Computed values

We ran r2SCAN+rVV10 on the reaction O-H* + CCTBA → O-Co2(CO)6(C6H10·H)* (CCTBA = dicobalt hexacarbonyl tert-butylacetylene) on SiOCH, modeled as methylated amorphous SiO<sub>2</sub> with 2.8 Si-CH<sub>3</sub> and 1.4 OH per nm² (1.45 nm² supercell) (remark: not checked against measurements; one patch of a glass that a learned potential made; the slab may have a lower form) and found that its adsorbed-product state energy with respect to the isolated reactants is 0.21 eV.
We ran optB88-vdW//r2SCAN+rVV10 on the reaction MoCl5 → MoCl5* (between the inhibitors) at a full inhibitor layer of benzenethiol (bound by PhSH → C6H5S* + ½ H2; 2.8 per nm²) on bare TiN(100) (1.78 nm² cell) (remark: not checked against measurements; the inhibitors move aside, over an unknown barrier) and found that its adsorbed-product state energy with respect to the isolated reactants is -2.59 eV.
We ran rev-vdW-DF2//r2SCAN+rVV10 on the reaction Hf(NMe2)4 → C8H23HfN4* + H* (by C-H scission; Hf(NMe2)4 = tetrakis(dimethylamido)hafnium) at a full inhibitor layer of pinacolborane (bound by HBpin → BC6H12O2* + ½ H2; 2.7 per nm²) on clean (110) facet of W (1.48 nm² supercell) (remark: not checked against measurements; a product has no bond to the surface, and might desorb) and found that its adsorbed-product state energy with respect to the isolated reactants is 0.27 eV.
We ran HSE06-D3(BJ)//r2SCAN+rVV10 on the reaction O-H* + HfCl4 → O-HfCl3* + HCl at a full inhibitor layer of 1,3-dimethylimidazol-2-ylidene (bound by IMe + H* → C5H9N2*; 0.8 per nm²) on a-HfO<sub>2</sub> with an OH site density of 6.7 sites/nm² (1.19 nm² supercell) (remark: not checked against measurements; one patch of a glass that a learned potential made) and found that its E(separated products) − E(separated reactants) is -1.56 eV.
We ran RPBE//r2SCAN+rVV10 on the reaction Ru(acac)3 → Ru(acac)2* + acac* (Ru(acac)3 = tris(acetylacetonato)ruthenium) on bare Cu(111) (1.48 nm² cell) (remark: not checked against measurements) and found that its adsorbed-product state energy with respect to the isolated reactants is 2.58 eV.
When the reaction [C2H5S2]* + Ru(tmm)(CO)3 → [C2H5S2]Ru(tmm)(CO)2* + CO (Ru(tmm)(CO)3 = tricarbonyl(trimethylenemethane)ruthenium) at a full inhibitor layer of 1,2-ethanedithiol (bound by ethanedithiol → C2H5S2* + ½ H2; 3.2 per nm²) on clean (0001) facet of Ru (1.57 nm² supercell) is calculated with optB88-vdW//r2SCAN+rVV10 (remark: not checked against measurements; a spectator ligand has slipped on or left its metal), the adsorbed-product state energy with respect to the isolated reactants is -0.91 eV.